Relaxed structures from a DFT study of Bi on Te's site in Mg3CdTe4 (P-43m)

They can include metastable forms and reference structures, such as a clean host or a free molecule. Learned potentials proposed many of the starting structures, and made any amorphous part.

A periodic cell (BiCd6Mg18Te23, charge -1), relaxed in r2SCAN+rVV10 with forces of up to 0.13 eV/Å left:
48
Lattice="6.4584 -6.4584 6.4584 6.4584 -6.4584 -6.4584 6.4584 12.9167 0" pbc="T T T"
Cd 6.561 -6.373 -6.372
Te 11.268 4.809 -4.857
Bi 8.159 -4.758 -4.754
Te 8.11 1.614 -4.828
Mg 9.676 -6.482 -3.22
Mg 6.441 -3.23 -3.223
Mg 12.879 -3.227 -3.228
Mg 9.69 -0.028 -3.228
Mg 12.891 3.254 -3.231
Mg 9.722 6.443 -3.236
Te 14.551 -1.649 -1.652
Te 4.847 1.64 -1.669
Te 11.303 -4.842 -1.608
Te 8.082 -1.612 -1.608
Te 11.276 1.625 -1.635
Te 8.092 4.83 -1.646
Te 14.556 4.771 -1.601
Te 11.247 8.1 -1.604
Cd 6.468 -6.456 -0.026
Cd 12.926 -6.495 0.01
Mg 3.21 -3.194 0.004
Mg 9.682 -3.237 -0.018
Mg 16.144 -3.246 -0.009
Cd 6.441 0.015 0.016
Cd 12.925 -0.009 -0.013
Mg 3.218 3.221 -0.03
Mg 9.685 3.237 -0.014
Mg 16.178 3.19 0.003
Cd 6.469 6.477 -0.003
Te 11.251 -8.083 1.642
Te 8.094 -4.824 1.629
Te 4.843 -1.653 1.646
Te 11.285 -1.64 1.623
Te 14.564 1.605 1.634
Te 8.082 1.672 1.632
Te 4.836 4.84 1.608
Te 11.277 4.826 1.62
Te 8.081 8.117 1.642
Mg 9.666 -6.463 3.24
Mg 6.452 -3.256 3.238
Mg 12.936 -3.237 3.206
Mg 9.679 0.014 3.194
Mg 12.924 3.222 3.201
Mg 9.675 6.465 3.212
Te 8.101 -1.618 4.777
Te 11.282 1.63 4.795
Te 14.52 4.806 4.803
Te 11.277 8.052 4.809

A periodic cell (BiCd6Mg18Te23, charge +1), relaxed in r2SCAN+rVV10:
48
Lattice="6.4584 -6.4584 6.4584 6.4584 -6.4584 -6.4584 6.4584 12.9167 0" pbc="T T T"
Te 8.255 1.782 -4.875
Te 11.283 -1.666 -4.768
Te 11.663 5.197 -4.638
Bi 7.378 -5.501 -4.539
Mg 12.939 -3.288 -3.189
Mg 9.636 0.004 -3.24
Mg 9.62 -6.674 -3.094
Mg 6.175 -3.271 -3.115
Mg 12.933 3.229 -3.075
Mg 9.685 6.48 -3.088
Te 11.219 -4.847 -1.665
Te 8.056 -1.713 -1.725
Te 4.88 1.563 -1.719
Te 14.582 -1.661 -1.611
Te 11.242 1.588 -1.62
Te 8.06 4.792 -1.608
Te 14.554 4.699 -1.398
Te 11.142 8.098 -1.399
Mg 3.561 3.512 -0.361
Cd 13.007 -6.29 -0.014
Mg 9.687 -3.203 -0.025
Mg 16.379 -3.001 0.029
Cd 6.524 -0.034 -0.041
Cd 12.922 -0.027 -0.011
Mg 9.669 3.199 0.002
Cd 6.431 6.447 0.003
Mg 9.79 -9.762 0.126
Cd 12.896 6.444 0.07
Mg 9.563 9.752 0.13
Te 11.395 -8.019 1.567
Te 8.096 -4.786 1.614
Te 4.805 -1.559 1.598
Te 11.272 -1.627 1.641
Te 14.598 1.53 1.646
Te 8.079 1.615 1.626
Te 11.245 4.777 1.642
Te 7.967 8.109 1.674
Mg 9.715 -6.462 3.095
Mg 6.438 -3.173 3.123
Mg 12.894 3.129 3.133
Mg 9.594 6.412 3.138
Mg 12.952 -3.225 3.173
Mg 9.692 0.033 3.228
Te 14.645 4.694 4.602
Te 11.144 8.185 4.602
Te 8.047 -1.601 4.797
Te 11.28 1.663 4.858
Cd 6.726 -6.184 5.747

A periodic cell (BiCd6Mg18Te23, charge +1, atomic moments summing to 1.3 μB), relaxed in r2SCAN+rVV10 with forces of up to 0.16 eV/Å left:
48
Lattice="6.4584 -6.4584 6.4584 6.4584 -6.4584 -6.4584 6.4584 12.9167 0" pbc="T T T"
Te 11.311 -1.618 -4.765
Te 8.117 1.662 -4.814
Te 11.276 4.836 -4.766
Bi 8.036 -4.8 -4.668
Mg 9.893 -6.569 -3.243
Mg 6.246 -3.075 -3.197
Mg 9.684 0.027 -3.213
Mg 12.921 3.215 -3.205
Mg 9.644 6.481 -3.21
Te 8.091 -8.032 -1.692
Te 8.103 -1.658 -1.671
Te 11.279 -11.224 -1.612
Te 11.304 -4.806 -1.64
Te 1.664 -1.624 -1.602
Te 14.577 -1.612 -1.609
Te 4.886 1.591 -1.641
Te 11.281 1.639 -1.614
Te 8.094 4.816 -1.616
Te 11.251 8.091 -1.621
Mg 3.432 3.324 -0.101
Cd 6.46 -6.443 -0.002
Cd 12.937 -6.414 0.026
Mg 9.694 -3.226 -0.006
Mg 16.165 -3.217 0
Cd 6.538 -0.002 0.019
Cd 12.914 0.003 0.016
Mg 9.704 3.243 0.02
Mg 16.09 3.269 -0.008
Cd 6.479 6.463 0.009
Mg 9.679 9.66 0.038
Te 11.186 -7.989 1.584
Te 8.099 -4.811 1.615
Te 4.93 -1.714 1.59
Te 11.277 -1.637 1.64
Te 14.542 1.66 1.638
Te 11.304 4.843 1.644
Te 8.123 1.64 1.662
Te 8.093 8.086 1.672
Mg 9.65 -6.405 3.24
Mg 6.519 -3.253 3.247
Mg 12.929 -3.212 3.222
Mg 12.912 3.237 3.245
Mg 9.711 6.461 3.244
Mg 9.705 -0.007 3.253
Mg 6.508 3.239 3.258
Te 11.295 1.635 4.846
Te 8.097 -1.643 4.879
Cd 12.801 6.369 6.38

A periodic cell (BiCd6Mg18Te23, charge +3), relaxed in r2SCAN+rVV10 with forces of up to 0.28 eV/Å left:
48
Lattice="6.4584 -6.4584 6.4584 6.4584 -6.4584 -6.4584 6.4584 12.9167 0" pbc="T T T"
Te 8.298 1.514 -4.791
Te 11.253 4.838 -4.767
Te 11.163 -2.045 -4.704
Bi 8.599 -3.577 -4.215
Mg 6.618 3.126 -3.356
Mg 9.818 -0.037 -3.159
Mg 12.894 3.265 -3.178
Mg 9.623 6.498 -3.25
Mg 9.74 -6.177 -3.065
Mg 5.755 -2.657 -2.661
Te 4.949 1.434 -1.859
Te 8.088 -7.977 -1.714
Te 8.26 -1.924 -1.681
Te 17.652 1.715 -1.69
Te 8.107 4.738 -1.652
Te 14.601 -1.675 -1.625
Te 11.363 1.578 -1.592
Te 8.083 11.237 -1.629
Te 11.164 8.058 -1.525
Te 11.547 -4.955 -1.409
Mg 3.916 3.692 -0.794
Cd 6.707 6.698 -0.313
Mg 16.18 -3.245 0.024
Cd 12.966 -0.084 0.023
Mg 9.779 3.216 -0.027
Mg 16.011 3.25 -0.05
Cd 12.913 6.418 0.004
Mg 9.88 -3.417 0.138
Mg 9.564 9.646 0.127
Cd 13.106 -6.63 0.216
Cd 6.219 0.152 0.249
Te 8.168 1.58 1.544
Te 11.125 -8.058 1.591
Te 7.974 -4.757 1.601
Te 14.522 1.63 1.61
Te 11.28 4.822 1.635
Te 11.351 -1.691 1.702
Te 4.643 -1.556 1.705
Te 7.982 8.038 1.716
Mg 9.47 -6.436 3.13
Mg 6.382 -3.176 3.182
Mg 9.667 -0.059 3.163
Mg 12.89 3.194 3.184
Mg 9.669 6.422 3.204
Mg 6.628 3.019 3.359
Te 8.086 -1.677 4.78
Te 11.216 1.606 4.775
Cd 12.478 6.125 6.055

A periodic cell (BiCd6Mg18Te23, atomic moments summing to 0.6 μB), relaxed in r2SCAN+rVV10:
48
Lattice="6.4584 -6.4584 6.4584 6.4584 -6.4584 -6.4584 6.4584 12.9167 0" pbc="T T T"
Te 11.279 4.845 -4.864
Te 11.299 -1.644 -4.81
Te 8.128 1.64 -4.825
Bi 7.986 -4.807 -4.699
Mg 9.687 6.454 -3.255
Mg 9.875 -6.421 -3.247
Mg 12.939 -3.22 -3.21
Mg 9.696 0.001 -3.226
Mg 12.894 3.27 -3.245
Mg 6.335 -3.153 -3.132
Te 8.106 -8.007 -1.72
Te 4.874 1.569 -1.684
Te 11.362 -4.809 -1.571
Te 8.113 -1.619 -1.622
Te 14.561 -1.628 -1.632
Te 11.289 1.643 -1.642
Te 8.093 4.817 -1.644
Te 11.203 8.093 -1.588
Mg 16.116 3.253 -0.061
Cd 12.959 -6.491 0.047
Cd 6.453 -6.447 -0.027
Mg 9.687 -3.234 0.001
Mg 16.165 -3.225 -0.015
Cd 6.505 0.004 0.022
Cd 12.912 0.002 -0.006
Mg 3.373 3.155 -0.016
Mg 9.683 3.217 -0.007
Cd 6.456 6.456 -0.017
Mg 9.621 9.71 0.021
Te 11.229 -8.08 1.611
Te 8.09 -4.829 1.621
Te 4.874 -1.669 1.61
Te 11.278 -1.636 1.635
Te 14.559 1.642 1.604
Te 11.288 4.813 1.603
Te 8.052 8.093 1.647
Te 8.11 1.635 1.67
Mg 9.642 -6.484 3.222
Mg 6.462 -3.268 3.237
Mg 12.931 -3.23 3.206
Mg 12.904 3.201 3.201
Mg 9.671 6.438 3.184
Mg 9.664 -0.053 3.262
Te 11.267 1.612 4.806
Te 14.503 4.803 4.799
Te 11.219 8.092 4.768
Te 8.107 -1.728 4.891
Cd 6.477 -6.369 6.424

A periodic cell (BiCd6Mg18Te23, charge +2, atomic moments summing to 0.6 μB), relaxed in r2SCAN+rVV10 with forces of up to 0.16 eV/Å left:
48
Lattice="6.4584 -6.4584 6.4584 6.4584 -6.4584 -6.4584 6.4584 12.9167 0" pbc="T T T"
Te 11.259 4.818 -4.778
Te 8.176 1.6 -4.743
Te 10.877 -2.065 -4.609
Bi 8.725 -4.203 -4.391
Mg 12.929 3.237 -3.219
Mg 9.685 6.507 -3.229
Mg 9.989 -6.504 -3.051
Mg 12.944 -3.327 -3.103
Mg 6.358 -2.959 -3.105
Mg 9.641 -0.008 -3.066
Te 8.103 -8.032 -1.698
Te 4.863 -4.805 -1.664
Te 4.89 1.527 -1.712
Te 17.674 1.692 -1.661
Te 8.13 4.767 -1.669
Te 14.556 -1.63 -1.626
Te 11.331 1.625 -1.622
Te 8.118 11.23 -1.631
Te 11.406 -4.835 -1.387
Te 8.087 -1.594 -1.431
Mg 3.414 3.461 -0.567
Cd 6.729 6.726 -0.354
Cd 6.475 -6.448 -0.029
Mg 16.097 -3.222 0.049
Cd 12.933 -0.017 0.02
Mg 9.753 3.237 0.004
Mg 16.045 3.241 -0.007
Mg 9.697 9.628 0.019
Mg 9.715 -3.234 0.119
Cd 6.433 0.042 0.14
Cd 12.998 -6.516 0.193
Te 11.194 -8.103 1.613
Te 8.072 -4.845 1.645
Te 4.805 -1.676 1.624
Te 14.53 1.632 1.646
Te 8.092 1.722 1.623
Te 11.308 4.856 1.62
Te 11.306 -1.607 1.688
Te 8.063 8.065 1.651
Mg 9.633 -6.471 3.201
Mg 6.445 -3.262 3.176
Mg 12.932 -3.257 3.187
Mg 9.662 0.051 3.153
Mg 12.892 3.227 3.196
Mg 9.679 6.426 3.205
Te 7.975 -1.523 4.708
Te 11.206 1.67 4.816
Cd 12.526 6.107 6.072

A periodic cell (BiCd6Mg18Te23, charge +5), relaxed in r2SCAN+rVV10:
48
Lattice="6.4584 -6.4584 6.4584 6.4584 -6.4584 -6.4584 6.4584 12.9167 0" pbc="T T T"
Te 11.268 -1.651 -4.758
Te 11.265 4.812 -4.778
Bi 9.373 -3.66 -3.786
Mg 9.578 6.384 -3.266
Mg 9.696 0.212 -3.208
Mg 12.849 3.187 -3.226
Mg 5.665 -2.833 -2.759
Mg 10.278 -7.232 -2.658
Te 8.128 -1.802 -1.869
Te 11.262 -4.744 -1.812
Te 4.743 1.588 -1.714
Te 8 4.682 -1.695
Te 11.252 -11.176 -1.64
Te 11.298 1.621 -1.563
Te 14.445 4.79 -1.631
Te 8.1 11.219 -1.621
Te 14.593 -1.569 -1.539
Te 11.108 7.94 -1.542
Mg 4.107 4.135 -0.935
Cd 6.786 6.737 -0.342
Mg 9.766 3.331 -0.051
Mg 16.201 -3.201 -0.018
Mg 15.922 3.089 0.009
Cd 12.841 6.385 0.045
Mg 9.698 -3.232 0.081
Cd 12.877 -0.034 0.07
Mg 9.529 9.562 0.082
Cd 13.23 -6.842 0.342
Cd 6.104 0.357 0.324
Te 11.082 -8.074 1.521
Te 8.081 -4.873 1.5
Te 14.575 -4.814 1.544
Te 4.889 -1.788 1.533
Te 8.135 1.71 1.513
Te 11.23 -1.665 1.692
Te 14.455 1.574 1.71
Te 11.259 4.812 1.708
Te 8.003 8.004 1.738
Mg 6.538 -3.386 3.148
Mg 12.895 -3.362 3.11
Mg 9.58 0.052 3.106
Mg 9.505 -6.447 3.184
Mg 12.859 3.181 3.249
Mg 6.75 3.312 3.232
Mg 9.708 6.457 3.267
Te 8.042 -1.643 4.721
Te 11.179 1.545 4.812
Cd 12.537 6.135 6.101

A periodic cell (BiCd6Mg18Te23, charge +4, atomic moments summing to 0.6 μB), relaxed in r2SCAN+rVV10 with forces of up to 0.36 eV/Å left:
48
Lattice="6.4584 -6.4584 6.4584 6.4584 -6.4584 -6.4584 6.4584 12.9167 0" pbc="T T T"
Te 8.208 1.593 -4.892
Te 11.285 4.839 -4.775
Te 11.305 -1.745 -4.739
Bi 8.902 -3.403 -4.148
Mg 9.594 6.417 -3.252
Mg 9.774 0.17 -3.206
Mg 12.867 3.209 -3.2
Mg 10.045 -6.895 -2.861
Mg 5.733 -2.68 -2.583
Te 4.847 1.506 -1.814
Te 11.212 -11.207 -1.683
Te 8.243 -1.776 -1.741
Te 11.406 -4.899 -1.607
Te 14.555 -1.615 -1.568
Te 8.023 4.72 -1.645
Te 14.484 4.778 -1.591
Te 11.156 7.986 -1.561
Te 8.113 11.216 -1.628
Te 11.311 1.638 -1.543
Mg 4.105 3.952 -0.886
Cd 6.645 6.73 -0.346
Mg 16.19 -3.186 0.002
Mg 9.736 3.288 0.004
Cd 12.862 6.411 0.031
Cd 13.014 -6.525 0.102
Mg 9.821 -3.361 0.082
Cd 12.885 -0.052 0.069
Mg 16.039 3.139 0.055
Mg 9.525 9.532 0.081
Cd 6.127 0.288 0.286
Te 8.056 -4.841 1.546
Te 11.233 -8.112 1.582
Te 4.831 -1.776 1.567
Te 8.129 1.629 1.552
Te 11.271 -1.694 1.713
Te 14.486 1.584 1.676
Te 11.264 4.83 1.689
Te 7.949 7.989 1.709
Mg 9.53 -6.508 3.103
Mg 13.013 -3.347 3.095
Mg 6.531 -3.315 3.208
Mg 9.562 -0.057 3.157
Mg 12.881 3.193 3.213
Mg 9.65 6.43 3.24
Mg 6.661 3.134 3.329
Te 11.145 1.61 4.741
Te 8.08 -1.703 4.852
Cd 12.521 6.13 6.052

A periodic cell (BiCd6Mg18Te23, charge +4, atomic moments summing to 0.6 μB), relaxed in r2SCAN+rVV10 with forces of up to 0.12 eV/Å left:
48
Lattice="6.4584 -6.4584 6.4584 6.4584 -6.4584 -6.4584 6.4584 12.9167 0" pbc="T T T"
Te 11.282 4.896 -4.913
Te 8.147 1.719 -4.831
Mg 12.913 3.214 -3.446
Mg 9.765 0.045 -3.346
Mg 9.646 6.487 -3.344
Mg 5.816 -2.554 -2.924
Bi 8.273 -4.939 -2.403
Mg 10.925 -7.523 -2.184
Te 8.132 -8.017 -1.798
Te 11.294 -4.755 -1.766
Te 11.341 1.668 -1.76
Te 4.919 -4.856 -1.724
Te 8.141 -1.679 -1.738
Te 14.507 -1.673 -1.73
Te 4.868 1.536 -1.746
Te 8.142 4.857 -1.701
Mg 3.448 3.503 -0.483
Mg 16.143 -3.187 -0.088
Cd 12.875 -0.041 -0.142
Mg 9.742 3.242 -0.142
Cd 6.445 6.432 -0.121
Mg 15.985 3.101 -0.005
Mg 9.671 9.623 0.003
Cd 13.079 -6.357 0.081
Mg 9.824 -3.134 0.084
Cd 6.469 0.011 0.053
Cd 12.858 6.28 0.103
Te 11.112 -7.951 1.346
Te 8.109 -4.83 1.447
Te 8.161 1.644 1.486
Te 4.757 4.796 1.5
Te 8.066 8.044 1.523
Te 4.728 -1.571 1.573
Te 14.444 1.579 1.571
Te 11.321 -1.56 1.677
Te 11.21 4.774 1.671
Mg 6.443 -3.295 2.9
Mg 6.531 3.281 2.969
Mg 9.594 -6.375 3.123
Mg 12.955 -3.189 3.214
Mg 9.653 0.074 3.177
Mg 12.885 3.166 3.197
Mg 9.601 6.481 3.179
Te 8.18 -8.144 4.706
Te 4.787 -4.685 4.687
Te 7.882 -1.597 4.651
Te 11.243 1.631 4.803
Cd 12.604 6.156 5.961

A periodic cell (BiCd6Mg18Te23, charge +4, atomic moments summing to 0.6 μB), relaxed in r2SCAN+rVV10:
48
Lattice="6.4584 -6.4584 6.4584 6.4584 -6.4584 -6.4584 6.4584 12.9167 0" pbc="T T T"
Te 8.157 1.617 -4.801
Te 11.305 4.812 -4.792
Te 11.363 -1.73 -4.75
Bi 9.191 -3.568 -3.996
Mg 9.632 6.409 -3.284
Mg 9.783 0.129 -3.216
Mg 12.898 3.186 -3.238
Mg 10.202 -7.025 -2.75
Mg 5.797 -2.838 -2.781
Te 8.219 -1.842 -1.831
Te 11.229 -11.202 -1.679
Te 4.761 1.562 -1.726
Te 8.087 4.722 -1.695
Te 11.449 -4.883 -1.611
Te 14.623 -1.628 -1.583
Te 11.343 1.616 -1.584
Te 14.489 4.786 -1.632
Te 11.175 7.957 -1.564
Te 8.107 11.201 -1.643
Mg 3.683 3.807 -0.637
Cd 6.678 6.667 -0.369
Mg 9.774 3.286 -0.055
Mg 9.797 -3.353 0.042
Mg 16.172 -3.23 0.039
Cd 12.93 -0.064 0.015
Mg 16.001 3.129 0.028
Cd 12.896 6.399 0.038
Mg 9.534 9.529 0.047
Cd 13.042 -6.529 0.166
Cd 6.127 0.315 0.311
Te 11.176 -8.088 1.545
Te 8.088 -4.854 1.548
Te 4.833 -1.783 1.534
Te 8.183 1.632 1.511
Te 11.292 -1.701 1.62
Te 14.488 1.57 1.67
Te 11.284 4.808 1.663
Te 7.982 7.966 1.685
Mg 9.684 -0.03 3.102
Mg 9.543 -6.501 3.152
Mg 6.515 -3.335 3.162
Mg 12.924 -3.298 3.171
Mg 12.875 3.172 3.211
Mg 9.696 6.426 3.217
Mg 6.738 3.133 3.308
Te 7.982 -1.553 4.697
Te 11.172 1.605 4.781
Cd 12.526 6.116 6.046

A periodic cell (BiCd6Mg18Te23, charge +3), relaxed in r2SCAN+rVV10 with forces of up to 0.25 eV/Å left:
48
Lattice="6.4584 -6.4584 6.4584 6.4584 -6.4584 -6.4584 6.4584 12.9167 0" pbc="T T T"
Te 8.074 1.503 -4.705
Te 11.221 4.724 -4.699
Mg 9.998 -6.317 -3.327
Mg 9.613 6.499 -3.298
Mg 9.726 -0.069 -3.18
Mg 6.535 3.15 -3.177
Mg 13.016 -3.303 -3.115
Mg 12.953 3.21 -3.116
Mg 5.971 -2.922 -2.767
Te 8.187 -7.932 -1.798
Te 8.188 -1.801 -1.651
Te 8.121 4.788 -1.662
Te 11.335 1.516 -1.588
Te 17.654 1.68 -1.582
Te 11.335 -4.763 -1.491
Te 14.571 -1.681 -1.524
Te 11.194 7.946 -1.539
Te 8.06 11.186 -1.545
Te 4.722 1.546 -1.377
Mg 9.801 3.247 -0.055
Cd 6.567 6.494 -0.129
Mg 16.015 3.318 -0.012
Cd 12.971 6.342 0.009
Cd 12.883 -6.481 0.105
Mg 16.077 -3.318 0.127
Cd 6.604 -0.23 0.074
Cd 12.9 -0.107 0.126
Mg 9.586 9.521 0.102
Mg 9.696 -3.296 0.175
Bi 2.925 2.327 0.941
Te 7.997 1.773 1.432
Te 4.81 -1.751 1.58
Te 14.488 1.668 1.62
Te 4.791 4.613 1.611
Te 11.174 -8.054 1.695
Te 8.023 -4.868 1.679
Te 11.293 4.799 1.683
Te 7.979 7.971 1.73
Te 11.223 -1.681 1.891
Mg 9.518 0.234 3.038
Mg 6.409 -3.294 3.237
Mg 9.516 -6.464 3.299
Mg 12.854 3.152 3.274
Mg 9.666 6.4 3.276
Te 7.896 -1.38 4.588
Te 11.166 1.542 4.875
Mg 10.402 -2.107 5.249
Cd 12.426 6.037 6.138

A periodic cell (BiCd6Mg18Te23, charge +3), relaxed in r2SCAN+rVV10 with forces of up to 0.15 eV/Å left:
48
Lattice="6.4584 -6.4584 6.4584 6.4584 -6.4584 -6.4584 6.4584 12.9167 0" pbc="T T T"
Bi 5.608 -5.232 -5.26
Te 8.175 1.748 -4.781
Te 11.196 4.892 -4.822
Te 11.26 -1.626 -4.729
Mg 12.911 3.259 -3.254
Mg 9.701 0.088 -3.213
Mg 6.455 3.236 -3.213
Mg 9.464 6.381 -3.142
Mg 10.14 -6.773 -2.891
Mg 5.92 -2.638 -2.677
Te 2.021 -1.939 -1.918
Te 8.008 -7.955 -1.727
Te 11.358 7.934 -1.689
Te 11.331 -4.751 -1.58
Te 8.165 -1.604 -1.619
Te 14.477 -1.588 -1.619
Te 4.878 1.517 -1.619
Te 11.293 1.712 -1.643
Te 17.662 1.702 -1.586
Te 7.984 4.796 -1.501
Mg 3.651 3.597 -0.369
Mg 16.097 -3.18 -0.112
Cd 1.104 -0.234 -0.097
Mg 15.918 3.321 -0.063
Cd 13.077 -6.3 0.024
Cd 12.844 0.031 0.001
Mg 9.726 3.273 0.018
Mg 9.802 9.477 0.041
Cd 6.507 -6.449 0.125
Mg 9.705 -3.195 0.063
Cd 6.637 0.053 0.09
Cd 6.456 6.496 0.142
Te 11.352 -8.083 1.444
Te 4.899 -1.683 1.563
Te 14.529 1.619 1.613
Te 8.116 -4.788 1.672
Te 11.291 -1.612 1.677
Te 8.174 1.694 1.692
Te 11.31 4.85 1.681
Te 8.139 8.113 1.716
Mg 9.798 -6.418 3.069
Mg 12.856 3.15 3.208
Mg 6.498 3.237 3.225
Mg 6.514 -3.224 3.271
Mg 9.744 0.051 3.251
Mg 9.659 6.38 3.273
Te 8.09 -1.58 4.822
Te 11.318 1.637 4.91

A periodic cell (BiCd6Mg18Te23, charge +1, atomic moments summing to 1.2 μB), relaxed in r2SCAN+rVV10:
48
Lattice="6.4584 -6.4584 6.4584 6.4584 -6.4584 -6.4584 6.4584 12.9167 0" pbc="T T T"
Bi 7.889 -4.729 -4.767
Te 11.286 -1.591 -4.791
Te 11.318 4.823 -4.821
Mg 9.703 6.47 -3.255
Mg 9.793 -6.617 -3.161
Mg 12.932 -3.188 -3.213
Mg 9.681 0.07 -3.231
Mg 12.92 3.202 -3.232
Mg 6.463 3.255 -3.216
Mg 6.356 -2.941 -3.058
Te 4.872 -4.832 -1.663
Te 11.224 -4.774 -1.684
Te 11.34 -11.3 -1.58
Te 14.561 -1.623 -1.613
Te 8.136 -1.516 -1.556
Te 4.829 1.622 -1.62
Te 11.288 1.651 -1.618
Te 8.119 4.838 -1.642
Te 14.533 4.81 -1.629
Mg 3.381 3.42 -0.148
Cd 6.541 12.74 -0.099
Cd 6.463 -6.458 0.021
Cd 12.887 -6.374 -0.014
Mg 9.676 -3.199 0.027
Mg 16.161 -3.218 -0.002
Cd 12.907 -0.006 0
Mg 16.156 3.215 0.01
Mg 9.698 3.251 0.005
Cd 6.502 6.471 -0.008
Mg 9.698 9.623 -0.013
Cd 6.486 0.077 0.079
Te 11.249 -8.016 1.595
Te 8.084 -4.803 1.63
Te 14.537 -4.788 1.623
Te 4.84 -1.663 1.585
Te 14.557 1.62 1.613
Te 11.289 4.838 1.643
Te 11.281 -1.627 1.654
Te 8.119 1.686 1.686
Te 8.122 8.078 1.661
Mg 9.663 -6.423 3.218
Mg 6.446 -3.248 3.225
Mg 9.697 0.009 3.242
Mg 12.894 3.184 3.189
Mg 9.715 6.451 3.265
Te 14.619 4.725 4.739
Te 8.029 -1.602 4.825
Te 11.29 1.627 4.843

A periodic cell (BiCd6Mg18Te23, atomic moments summing to 0.6 μB), relaxed in r2SCAN+rVV10:
48
Lattice="6.4584 -6.4584 6.4584 6.4584 -6.4584 -6.4584 6.4584 12.9167 0" pbc="T T T"
Bi 8.158 -4.747 -4.775
Te 8.109 1.623 -4.847
Te 11.277 4.815 -4.801
Mg 9.669 -6.576 -3.24
Mg 6.358 -3.222 -3.23
Mg 12.885 -3.234 -3.236
Mg 9.678 -0.032 -3.248
Mg 12.901 3.204 -3.21
Mg 9.679 6.461 -3.214
Te 11.252 -4.855 -1.667
Te 8.076 -1.654 -1.654
Te 4.876 1.635 -1.681
Te 11.306 -11.262 -1.62
Te 1.674 -1.637 -1.637
Te 14.55 -1.646 -1.647
Te 11.255 1.61 -1.637
Te 8.09 4.818 -1.641
Te 14.538 4.755 -1.599
Te 11.24 8.082 -1.6
Mg 3.238 3.237 -0.111
Cd 12.92 -6.46 -0.023
Mg 9.687 -3.239 -0.03
Mg 16.151 -3.235 -0.014
Cd 6.467 0.002 -0.006
Cd 12.915 -0.009 -0.015
Mg 9.685 3.234 -0.006
Mg 16.149 3.21 0.037
Cd 6.456 6.449 -0.005
Cd 12.917 6.448 -0.017
Mg 9.681 9.676 0.038
Te 11.247 -8.052 1.617
Te 8.093 -4.827 1.608
Te 4.863 -1.673 1.624
Te 11.281 -1.643 1.613
Te 14.545 1.614 1.643
Te 8.081 1.66 1.623
Te 4.811 4.808 1.604
Te 11.279 4.828 1.638
Te 8.077 8.083 1.653
Mg 9.691 -6.42 3.215
Mg 6.496 -3.235 3.216
Mg 12.943 -3.227 3.188
Mg 9.7 0.03 3.183
Mg 12.921 3.236 3.222
Mg 9.691 6.459 3.237
Te 8.103 -1.587 4.762
Te 11.294 1.64 4.812
Cd 12.881 6.383 6.418

A periodic cell (BiCd6Mg18Te23, charge +3), relaxed in r2SCAN+rVV10 with forces of up to 0.28 eV/Å left:
48
Lattice="6.4584 -6.4584 6.4584 6.4584 -6.4584 -6.4584 6.4584 12.9167 0" pbc="T T T"
Te 11.225 4.819 -4.775
Te 8.31 1.521 -4.741
Te 10.94 -2.131 -4.647
Bi 8.53 -3.774 -3.938
Mg 6.604 3.142 -3.344
Mg 12.895 3.232 -3.245
Mg 9.656 6.501 -3.221
Mg 9.766 -0.049 -3.061
Mg 5.88 -2.712 -3.006
Mg 9.873 -6.31 -2.882
Te 4.945 1.446 -1.849
Te 8.058 -8.034 -1.714
Te 14.573 -1.672 -1.661
Te 17.669 1.698 -1.671
Te 4.807 -4.796 -1.62
Te 11.386 1.584 -1.598
Te 8.111 4.751 -1.648
Te 8.083 11.219 -1.631
Te 8.211 -1.88 -1.544
Te 11.612 -4.87 -1.358
Mg 3.831 3.651 -0.773
Cd 6.752 6.775 -0.371
Mg 15.998 3.21 -0.051
Mg 16.132 -3.242 0.015
Cd 12.977 -0.081 0.026
Mg 9.792 3.226 -0.036
Cd 12.918 6.438 -0.025
Mg 9.652 9.663 0.072
Cd 13.138 -6.599 0.229
Mg 9.888 -3.393 0.197
Cd 6.292 0.051 0.155
Te 11.028 -7.944 1.495
Te 8.146 1.595 1.506
Te 7.965 -4.757 1.607
Te 14.531 1.611 1.636
Te 11.286 4.847 1.616
Te 11.356 -1.651 1.729
Te 4.662 -1.538 1.706
Te 8.052 8.061 1.668
Mg 9.45 -6.409 3.175
Mg 6.371 -3.181 3.18
Mg 9.646 -0.015 3.158
Mg 12.884 3.208 3.161
Mg 9.681 6.426 3.209
Mg 6.587 3.055 3.284
Te 8.057 -1.646 4.761
Te 11.203 1.64 4.771
Cd 12.487 6.096 6.07

A periodic cell (BiCd6Mg18Te23, charge +4, atomic moments summing to 0.6 μB), relaxed in r2SCAN+rVV10 with forces of up to 0.32 eV/Å left:
48
Lattice="6.4584 -6.4584 6.4584 6.4584 -6.4584 -6.4584 6.4584 12.9167 0" pbc="T T T"
Te 8.177 1.625 -4.826
Te 11.271 4.831 -4.799
Te 11.193 -1.773 -4.728
Bi 9.015 -3.549 -3.746
Mg 12.886 3.208 -3.271
Mg 9.639 6.44 -3.252
Mg 9.739 0.169 -3.159
Mg 5.863 -2.765 -2.826
Mg 10.182 -7.019 -2.693
Te 4.815 1.531 -1.8
Te 11.215 -11.21 -1.687
Te 8.09 4.739 -1.663
Te 8.096 11.206 -1.652
Te 11.422 -4.861 -1.564
Te 8.163 -1.663 -1.601
Te 14.579 -1.639 -1.617
Te 11.359 1.642 -1.584
Te 14.459 4.779 -1.619
Te 11.221 8.028 -1.602
Mg 3.706 3.726 -0.677
Cd 6.693 6.714 -0.365
Mg 16.165 -3.209 0.005
Cd 12.94 -0.051 0.008
Mg 15.991 3.118 0.018
Mg 9.776 3.282 -0.034
Cd 12.869 6.42 0.022
Mg 9.56 9.558 0.029
Mg 9.804 -3.309 0.128
Cd 13.06 -6.54 0.16
Cd 6.139 0.286 0.272
Te 11.156 -8.074 1.514
Te 8.062 -4.845 1.548
Te 8.151 1.644 1.522
Te 4.788 -1.735 1.564
Te 11.314 -1.648 1.666
Te 14.489 1.571 1.676
Te 11.276 4.83 1.665
Te 8.004 8.004 1.672
Mg 9.524 -6.503 3.131
Mg 6.475 -3.321 3.143
Mg 12.97 -3.276 3.148
Mg 9.645 -0.015 3.128
Mg 12.869 3.183 3.198
Mg 9.671 6.431 3.219
Mg 6.652 3.149 3.27
Te 7.986 -1.598 4.71
Te 11.172 1.614 4.776
Cd 12.52 6.117 6.043
